According to r2SCAN, the P_Mg defect in cubic MgO2 in Pa-3, #205 (1 in 8) (remark: doubtful: two programs disagree under PBEsol) has an energy of substitution of 5.14 eV.
At the r2SCAN+SOC level, the P_S defect in WC-type HfS (1 in 18) (remark: doubtful: it includes the strain energy of another functional's geometry) shows an energy of substitution of 0.57 eV.
According to PBEsol, the As_P defect in cubic RbK2P in Fm-3m, #225 (1 in 8) has an energy of substitution of -0.39 eV.
According to PBEsol, Lu substituting for Y in Y2GaTe in R-3m (1 in 14) has an energy of substitution of 0.33 eV.
At the AM05 level, As substituting for Si in Pt5PbSi in P4/mmm (1 in 4) (remark: doubtful: it includes the strain energy of another functional's geometry) shows an energy of substitution of 1.81 eV.
According to rVV10, the I_Te defect (site 3 of 6) in monoclinic BiInSb2Te6 in Cm, #8 (1 in 18) has an energy of substitution of -0.45 eV.
According to r2SCAN, the Re_Cd defect in tetragonal CdAs2 in I4122, #98 (1 in 8) has an energy of substitution of 3.61 eV.
At the rMS-RPBEl level, the Sb_Se defect (next to 1 Ta and 2 W) in a sheet of TaWS2Se2 (1 in 12) (remark: doubtful: it includes the strain energy of another functional's geometry) shows an energy of substitution of 1.71 eV.
At the SevenNet-0 (machine-learned potential) level, the Cu_Mg defect (12-fold site) in hexagonal Mg6ZnIn2 in P-62m, #189 (1 in 18) shows an energy of substitution of 0.21 eV.
At the r2SCAN level, the Zn_In defect in a sheet of InGaTe2 (1 in 9) shows an energy of substitution of 0.84 eV.
According to r2SCAN+SOC, the Y_Ca defect in monoclinic Sr2CaTaO6 in P21/c, #14 (1 in 4) (remark: doubtful: it includes the strain energy of another functional's geometry) has an energy of substitution of -4.33 eV.
At the SevenNet-0 (machine-learned potential) level, the Ti_Hf defect (site 2 of 2) in hexagonal Hf2Pt3Ni3 in P63/mmc, #194 (1 in 12) shows an energy of substitution of 0.51 eV.